DFT results

Formula, Symmetry, Theory, Result
NiRh3(112) surface, I4/mmm, r²SCAN, work function 4.99 eV
Co2Cu3, R-3m, r²SCAN, G 71 GPa; elastic modulus (E) 187 GPa